We ran rev-vdW-DF2 on CH3F/IrAl(110) with mixed Al/Ir termination (remark: this method missed its lab check on binding energies) and found that its harmonic Gibbs free energy of adsorption at 10 Pa and 200 °C is 0.76 eV, its harmonic Gibbs free energy of adsorption at 10 Pa and 300 °C is 0.97 eV and its harmonic Gibbs free energy of adsorption at 10 Pa and 400 °C is 1.17 eV.